First-principles data

| crystal | system | method | remark | log10 of the reverse reaction rate per site in s⁻¹ at unit coverages and 300 °C |
|---|---|---|---|---|
| reaction Ru(C2H5)Cp(CO)* → Ru(C2H5)(CO)* + (Cp)* on Ru(10-11) | - | harmonic transition-state theory on optB88-vdW//rev-vdW-DF2 | the same calculation in rev-vdW-DF2 missed its lab check on barriers; the barrier may be far too high, as the path may not begin at the reactant's lowest pose; the path may not begin at the reactant's pose | 1.6 |
| the reaction Mo(N(CH3)2)4* → Mo(CH3NCH2)(N(CH3)2)3* + H* on Mo(110) precovered with 14.3 Si per nm² | 1.75 nm² cell | harmonic transition-state theory on rev-vdW-DF2 | this method missed its lab check on clean surfaces' barriers; an adsorbed state may be short-lived; the surface itself rearranges | -1.4 |